compound  symmetry  theory  result
tetragonal As4MgSn2Zn  I-4, #82  Boltzmann equation in r2SCAN+rVV10  wave-like tunneling fraction of the lattice thermal conductivity at room temperature from the Boltzmann transport equation with r2SCAN 0.72 %; lattice thermal conductivity anisotropy ratio κ_max/κ_min at room temperature (BTE, r2SCAN) 1.02; smallest eigenvalue of the κL tensor at room temperature (r2SCAN-BTE) 12.22 W/mK; average phonon broadening relative to mode frequency at room temperature from the BTE with the r2SCAN functional 0.81 %; average lattice thermal conductivity at room temperature (r2SCAN+rVV10) 12.3 W/mK
SrCd4O5  I4/m  r2SCAN  density ρ 7.44 g/cc; energy relative to competing phases 6 meV atom⁻¹; cohesive energy per atom 3.63 eV atom⁻¹